Simulation summary

When a (110) film of Cs2TlVF6 (film thickness ~13 Å) is calculated with HSE06, the ionization energy is 5.06 eV.

When the (001) facet of orthorhombic BaCu2S2 (Pnma, #62) (film thickness 20.4 Å) is calculated with HSE06, the ionization energy is 3.40 eV.